a free-standing (100) slab of antipolar orthorhombic (Pbca) ZrO2 with 6 cation layers (indexed with a = 10.1 Å, b = 5.3 Å, c = 5.1 Å, 1 × (O → 2 F) per 27 Å² surface cell on each side) was studied in r²SCAN on r²SCAN+rVV10 geometries (remark: not checked against measurements), where its specific surface energy (mean of both faces, relative to the crystal and free HF and H2O at 0 K) equals 0.32 J/m^2, its excess energy over the bulk monoclinic (P21/c) polymorph and free HF and H2O molecules at 0 K equals 129.7 meV per cation, its E_rel of the parent crystal (reference: bulk monoclinic P21/c) equals 39.8 meV per cation, its E_sub per substitution of 2 F for one O on the pristine slab, using HF and producing H2O (negative when energetically favoured) equals -2.597 eV and its magnitude of the vacuum-level offset between the two faces equals 0.00 eV. Within r²SCAN+rVV10, a single Mo adatom on Pt(111) (remark: this method missed its lab check on barriers; the program warned about an electronic state) is found to have a hopping diffusion barrier E_hop along the lowest-barrier direction of 0.416 eV. Within harmonic transition-state theory on optB88-vdW//rev-vdW-DF2, the surface reaction CHCHCHC(ads) → CCHCHC(ads) + H(ads) on C49-TiSi2(021) with Si termination (lattice parameters a < c < b) (remark: the same calculation in rev-vdW-DF2 missed its lab check on barriers) is found to have a log10 of the forward rate coefficient in s⁻¹ at 200 °C of 6.4, a log10 of the forward rate coefficient in s⁻¹ at 300 °C of 7.5, a log10 of the forward rate coefficient in s⁻¹ at 400 °C of 8.4 and a log10 of the reverse rate constant in s⁻¹ at 300 °C, per site at unit coverages of 6.2. A Zn atom (bonded to 4 O; to 5 O without the defect; 3.71 Å from the defect) at interstitial H (charge -1; as H on metal; nearest metals In at 1.8 Å, Zn at 1.9 Å, In at 2.3 Å, Ga at 2.5 Å and Zn at 3.4 Å) in a-InGaZnO (In:Ga:Zn = 5:1:3) was studied in LAK on r²SCAN geometries (remark: such values missed their lab check; a learned potential made the glass; usually not the lowest form at this charge), where its C_Q(⁶⁷Zn) equals -27.5 MHz. An In atom (with a share of the trapped electrons; neighbours O at 2.20, 2.22 and 2.22 Å; nearest metal In at 3.24 Å; 2.84 Å from the defect) at interstitial H (charge -1; as a hydroxyl; nearest metals Zn at 2.6 Å, In at 2.8 Å, In at 2.8 Å, Zn at 2.9 Å and Zn at 3.1 Å) in InGaZnO4 (amorphous, low density, 4.75 g/cm³) was studied in HSE06 on r²SCAN geometries (remark: such values missed their lab check, which had only other elements; a learned potential made the glass; it may ionize in a larger cell; metals trap two of the electrons, and in HSE06 such forms are almost never as stable as charge +1), where its quadrupole coupling constant C_Q of ¹¹⁵In equals 171 MHz and its η (EFG) equals 0.69. gaseous RuF2Cl (name: chlorodifluororuthenium) was studied in r²SCAN-D4//ωB97X-D3(BJ) (remark: not checked against measurements), where its vertical IP equals 9.94 eV, its vertical first electron affinity equals 2.49 eV, its adiabatic electron affinity equals 2.83 eV and its negative-ion vertical detachment energy equals 3.64 eV. Within r²SCAN molecular dynamics, the recoil ejection of OH from the surface of aminated monoclinic HfO2(001), with 3.8 bridging NH2 and 3.8 bridging OH per nm² (8.422 eV center-of-mass recoil of OH along the outward normal, with its O atom 1.69 Å below the highest atom and 2 O-Hf bonds to the substrate, cell area 1.06 nm², T = 0 K, one trajectory) is found to have an outward z-displacement of OH at time 5.57 fs of 0.54 angstrom, an outward z-displacement of OH at time 11.5 fs of 1.06 angstrom, an outward z-displacement of OH at time 18.05 fs of 1.58 angstrom, an outward z-displacement of OH at time 24.18 fs of 2.01 angstrom, an outward z-displacement of OH at time 32.19 fs of 2.51 angstrom and an outward z-displacement of OH at time 41.8 fs of 3.03 angstrom. interstitial O in amorphous In-Zn oxide (In:Zn = 2:1) (at a site where it rests at charge 0 as a peroxide ion, with O bonded to Zn at 1.96 Å, In at 2.20 Å, In at 2.56 Å, and O bonded to Zn at 2.03 Å, In at 2.23 Å, Fermi level at the conduction band minimum, against ½O2) was studied in HISS (remark: a learned potential made the glass; not checked against measurements, and a related check on crystals missed; one site in one model), where its formation energy in charge state 0 equals 0.33 eV and its formation energy in charge state -2 equals -1.37 eV. Within DFT-r2SCAN, an In atom (bonded to 6 O; 3.97 Å from the defect) at an O vacancy holding one H (charge -1; as H on metal; the missing O was bonded to 3 In and 1 Zn; nearest metals In at 1.7 Å, In at 2.1 Å, In at 2.5 Å, In at 2.7 Å and Zn at 3.7 Å) in a-InGaZnO (In:Ga:Zn = 3:1:2) (remark: such values missed their lab check, which had only other elements; a learned potential made the glass; it may ionize in a larger cell; metals trap two of the electrons, and in HSE06 such forms are almost never as stable as charge +1) is found to have a quadrupole coupling constant C_Q of ¹¹⁵In of -264 MHz and a η (EFG) of 0.09. Within rev-vdW-DF2//r²SCAN+rVV10, the etch step (*Si)2(*SiF)Si• + BCl3(g) → (*Si)2(*SiF)SiCl + BCl2(g) (the dangling bond taking Cl from BCl3) on F-terminated Si(100)-(2×1), one F per dimer atom (1.18 nm² surface cell) (remark: not checked against measurements) is found to have an energy of reaction between the separated reactants and the separated products of 0.96 eV. Within r²SCAN ΔSCF on r²SCAN+rVV10 geometries, a Cl atom (in Cl3Hf; bonded to Hf; accepting an H bond from N; one of 2 alike) of the adsorbed product of the step N-H* + HfCl4 → N-HfCl3* + HCl on β-Si3N4(10-10) slab terminated by 4.5 NH2 and 4.5 NH per square nanometer of surface (coverage = 0.76/nm2) (remark: not checked against measurements; the product may have lower forms) is found to have a chemical shift ΔEb of the chlorine 2p3/2 binding energy relative to chlorine bonded to hafnium in HfCl4 vapour of -3.13 eV, an initial-state contribution to the chlorine 2p3/2 chemical shift from chlorine bonded to hafnium in HfCl4 vapour of -2.03 eV and a final-state effect on the Cl 2p3/2 core-electron binding energy shift from Cl bonded to Hf in gaseous HfCl4 of -1.10 eV. intralayer interstitial Mo in free-standing monolayer MoTe2 (2H phase) was studied in dielectric-dependent range-separated hybrid r²SCAN (remark: such values missed their lab check), where its charge-state transition level (0/1+) referenced to the VBM equals 0.64 eV, its donor ionization energy (0/1+) equals 1.26 eV, its CTL (+1/0) w.r.t. vacuum equals -4.75 eV, its acceptor ionization energy (1-/0) equals 1.49 eV, its charge-state transition level (1-/0) under the CBM equals 0.42 eV and its CTL (0/-1) w.r.t. vacuum equals -3.91 eV. Within ωB97M-V/SMD//B3LYP-D4, the second intermediate in the aqueous cleavage of the Ge-Si bond of Ge(OSiH3)2(SiH3)-SiH3 (a cluster model of SiGe under its native oxide) by HF2⁻ (3 further explicit waters, etchant at 1 mol/L, associative path; at this point: with the bond broken and a new group on the center) is found to have an IAO partial charge of the central Ge of 1.34 e, a net atomic charge of the leaving Si from IAO population analysis of -0.26 e and a new-bond Ge–F Wiberg index of 0.57. Within HISS, an O vacancy in amorphous In-Ga-Zn oxide (In:Ga:Zn = 5:1:6) (162-atom sample no. 7) (remark: a learned potential made the glass; not checked against measurements; corrected for the glass's own relaxation) is found to have a +2/0 transition level depth below the conduction band edge, from the global-minimum site of each charge state of -0.21 eV. The vacancy–hydrogen complex (Va_{O}–H_{i}) in quartz (O2Si) [P3221] (charge-state-specific ground-state geometry) was studied in DFT-HSE06 (remark: not checked against measurements), where its hydrostatic strain-induced shift in formation energy for charge state q = -1 at ΔV/V = -1.5%, with EF at the valence band maximum equals -11 meV, its hydrostatic strain-induced shift in formation energy for charge state q = -1 at ΔV/V = +1.5%, with EF at the valence band maximum equals 11 meV, its E_form(ε_biax = -2%) − E_form(ε_biax = 0), (001) plane, q = -1, EF = EV equals -10 meV, its E_form(ε_biax = +2%) − E_form(ε_biax = 0), (001) plane, q = -1, EF = EV equals 13 meV, its E_form(ε = -1%) − E_form(ε = 0), uniaxial σ ∥ [100], q = -1, EF = EV, lowest-energy orientation equals -12 meV and its E_form(ε = +1%) − E_form(ε = 0), uniaxial σ ∥ [100], q = -1, EF = EV, lowest-energy orientation equals -17 meV. Within optB88-vdW//rev-vdW-DF2, CH3NCHO adsorbed on the Cu(111) surface (remark: the same calculation in rev-vdW-DF2 missed its lab check) is found to have a formation energy w.r.t. CH4(g) + NH3(g) + H2O(g) + H2(g) of 2.06 eV. Sn on Sb's site at the intrinsic stacking fault on (111) in AlSb [F-43m] (charge -1) was studied in HSE06 on r²SCAN geometries (VASP) (remark: not checked against measurements; uncertain by about 0.005 eV from the potential step across the fault), where its dopant segregation energy at the site closest to the fault plane, taken from the side of the polar fault with the lower dopant energy, negative values meaning segregation is favored equals 0.005 eV and its minimum segregation energy over sites near the planar fault, for the side of the polar fault on which the defect has the lower energy, negative if bound to the fault equals 0.001 eV. Within DFT-PBEsol, a single W atom adsorbed on Mo(100) is found to have a shortest distance to an Mo atom at the transition state of the lowest-barrier hop of 2.30 angstrom, a height h at the TS of the most favorable hop, above the top atom of the clean surface of 1.81 angstrom, a Bader charge at the transition state of the lowest-barrier hop of -0.15 e and a magnitude of the Hirshfeld atomic spin population N↑ − N↓ of the adatom at the easiest hop's saddle point of 0.00 μB. the reaction Al(CH3CH(CH2)CH3)(N(CH3)2)* → Al(N(CH3)2)* + CH3CH(CH2)CH3* on Al/Sc-terminated Al3Sc(111) was studied in RPBE//rev-vdW-DF2 (remark: this method puts whole depositions too far uphill), where its reaction energy with each species adsorbed separately equals 0.42 eV. Within transition-state theory on r²SCAN+rVV10 (no better than guessing on published processes), the initial uptake of HfI4 after the inhibitor acetic acid (100 Pa; a layer with a one-molecule gap in each cell wherever it stays) on bare tungsten(110) versus amorphous SiO2, OH coverage 4.1 nm⁻² (10 Pa precursor partial pressure) (remark: this method missed its lab check on sticking probabilities; first steps on ideal surfaces, not a film's selectivity; one patch of a glass that a learned potential made; the limits are for a further step that takes 1 s or no time; the reference surface relaxed to a lower form; the slab has a lower form; this approach missed its lab check on selectivity; uptake on SiO2 may be too high; uptake on W(110) is rough) is found to have a lower estimate of log10 of the relative uptake rate, W(110) vs. SiO2, at T = 150 °C of -29.7, a lower estimate of log10 of the relative uptake rate, W(110) vs. SiO2, at T = 250 °C of -27.5, an upper estimate of log10 of the uptake rate on W(110) relative to SiO2 at 150 °C of -18.4 and an upper estimate of log10 of the uptake rate on W(110) relative to SiO2 at 250 °C of -16.0. Within ωB97M-V/SMD//B3LYP-D4, the fourth intermediate in the aqueous cleavage of the Si-N bond of Si(OSiH3)(NH2)2-NHSiH3 (a cluster model of silicon oxynitride) by HF (3 further explicit waters, etchant at 1 mol/L, associative path; at this point: adduct) is found to have a Si-N Wiberg bond order (bond to the leaving group) of 0.41, an IAO partial charge of the central Si of 1.78 e, a net atomic charge of the leaving N from IAO population analysis of -0.91 e and a new-bond Si–F Wiberg index of 0.47. Migration of the Ag_{Al}–Va_{Al} pair in fcc Al (path: the lowest for long-range travel) was studied in RPBE (remark: the same calculation in PBEsol missed its lab check), where its activation volume for migration (positive when the barrier increases with pressure) equals 3.5 Å³, its biaxial strain sensitivity of the activation energy for migration, (111) plane, tension positive, signed minimum over orientations equals -24 meV/%, its rate of change of the diffusion barrier with equibiaxial tensile strain in the (111) plane, highest value over orientations equals -9 meV/%, its lowest (signed) strain coefficient of the migration energy among orientations, under uniaxial tension along [100] equals -40 meV/% and its upper limit over orientations of the slope of hopping barrier versus tensile strain, uniaxial loading along [100] equals 13 meV/%. The reaction C6H5S* + H2 → PhSH + H* at a full inhibitor layer of benzenethiol (bound by PhSH + OH* → C6H5S* + H2O; 2.7 per nm²) on OH-terminated amorphous Al2O3 (7.2 OH nm⁻²) (1.11 nm² supercell) was studied in optB88-vdW//r²SCAN+rVV10 (remark: r2SCAN+rVV10 missed its lab check on layers' densities and losses; one patch of a glass that a learned potential made; the reference surface relaxed to a lower form; the slab has a lower form), where its energy of the adsorbed products relative to the separated reactants equals 0.81 eV, its E(separated products) − E(separated reactants) equals 1.93 eV and its desorption energy of the gaseous by-product equals 1.12 eV. Within rev-vdW-DF2//r²SCAN+rVV10, the removal of one surface atom as PCl3(g) on HCl-covered InP(110) (4.1 HCl/nm², initially bare) (1.47 nm² surface cell) (remark: not checked against measurements; an upper bound) is found to have a removal energy at the easiest site found, with any ligands taken from the surface of 4.85 eV. *TiF2 + *H → *TiF + *HF on the mixed N/Ti-terminated TiN(100) surface was studied in optB88-vdW//rev-vdW-DF2 (remark: the same calculation in rev-vdW-DF2 missed its lab check; freeing the products takes more than this barrier; a reactant or product has no intact minimum), where its Ea relative to separately adsorbed reactants equals 2.61 eV. Ti-doped polar orthorhombic HfO2 (Pca2₁) with Ti on 6.25% of cation sites (Hf30Ti2O64 SQS supercell, one configuration, matched to the polar phase's (111) plane at +2% biaxial strain, own lowest-energy orientation) was studied in DFT (LDA) (remark: not checked against measurements), where its shortest edge length of the pseudo-cubic unit cell equals 4.996 angstrom, its middle pseudocubic lattice parameter equals 5.010 angstrom and its maximum pseudocubic lattice parameter equals 5.224 angstrom. gaseous SiBrI2 (name: bromodiiodosilyl radical) was studied in ωB97X-D3(BJ), where its Si Hirshfeld charge equals 0.17 e, its Br Hirshfeld charge equals -0.08 e, its Hirshfeld net atomic charge on each iodine equals -0.04 e, its integrated spin density on the Si atom (Hirshfeld partitioning) equals 0.58, its integrated spin density on the Br atom (Hirshfeld partitioning) equals 0.12 and its Hirshfeld ρs per I atom equals 0.15. Within r²SCAN with semicore states, an In atom (bonded to 6 O at 2.07 to 2.39 Å) in a-In-Ga-O (cation ratio In:Ga = 3:1) (undefected host, quenched structure no. 1) (remark: such values missed their lab check, which had only other elements; a learned potential made the glass) is found to have a quadrupole coupling constant C_Q of ¹¹⁵In of -265 MHz. Within rev-vdW-DF2, BH2F* → BH2* + F* on W(110) (remark: not checked against measurements) is found to have a reaction energy with each species adsorbed separately of -0.21 eV. adsorbed AlFI2 on Al-terminated Al3Ti(110) was studied in detailed balance with unit sticking on rev-vdW-DF2 (remark: this method missed its lab check on binding energies), where its log10 of the desorption rate constant in s⁻¹ at 200 °C equals -7.2, its log10 of the desorption rate constant in s⁻¹ at 300 °C equals -3.0 and its log10 of the desorption rate constant in s⁻¹ at 400 °C equals 0.0. La-doped wurtzite Al0.75Sc0.25N with La on 16.7% of cation sites ((0001) layer biaxially strained by -1%, one quasi-random Al28Sc12La8N48 structure, one polar domain) was studied in r²SCAN+rVV10 (remark: not checked against measurements), where its piezoelectric coefficient e33 equals 1.72 C/m2, its piezoelectric coefficient e31 equals -0.75 C/m2, its piezoelectric coefficient e15 equals -0.65 C/m2 and its effective e31 of a clamped film equals -1.62 C/m2. a coherently strained V film on fcc-Co(111) (film thickness of 3 monolayers) was studied in r²SCAN+rVV10, where its work function Φ equals 5.64 eV, its shortest adlayer–Co(substrate) interatomic distance, first adlayer equals 2.59 angstrom, its Bader charge per atom in the first layer equals 0.24 e, its absolute Hirshfeld spin moment per atom of the top layer equals 0.03 μB and its surface d-band center vs. EF, top layer equals 0.73 eV.